crystal & case & theory & remark & result \\
\hline
a-InZnO (In:Zn = 5:1) & H atom (of a hydroxyl; nearest O at 0.978 and 1.84 Å; its O has In at 2.09 Å (which has 5 O), In at 2.16 Å (6 O)) at an O vacancy holding two H (charge +2; as one H on metal and a hydroxyl; the missing O was bonded to 2 In and 1 Zn; nearest metals Zn at 1.8 Å, In at 2.2 Å, In at 2.5 Å, In at 3.4 Å and In at 3.4 Å) & HSE06 on r2SCAN geometries & such values missed their lab check, which had only other elements; a learned potential made the glass & electric quadrupole coupling constant C_Q of the ²H nucleus 0.254 MHz; electric field gradient asymmetry parameter 0.07 \\
unsupported (101) nanosheet comprising 8 cationic layers of orthorhombic Pca21-Hf$_{0.5}$Zr$_{0.5}$O$_2$ & polar axis c, Hf and Zr in alternate planes, with 3 NH3 taken up on each face per 37 Å² cell & r2SCAN+rVV10 & not checked against measurements; it may have no barrier to the lower form; some molecules are loosely bound and turn easily; sensitive to the arrangement of H; only metastable; the k-mesh can miss a band edge & E$_{ea}$ relative to the bulk conduction-band edge (positively polarised face) -0.12 eV; EA (bulk band edge, negative polar face) 0.97 eV \\
CH$_3$CHC on θ-CuAl$_2$(101), Al/Cu termination & - & rev-vdW-DF2 & this method missed its lab check & E$_f$ (vs. CH$_4$(g), H$_2$(g)) 3.21 eV \\
silicon & Au-In pair (Au$_{\mathrm{Si}}$–In$_{\mathrm{Si}}$), charge +1, spin 1/2, about Cs symmetry, nucleus: Si with 4 Si at 2.33 to 2.36 Å, 6.19 Å from the atom with the most spin, mean of 2 alike & r2SCAN on HSE06 geometries & - & net unpaired spin inside the atomic Voronoi polyhedron 0.025 electrons \\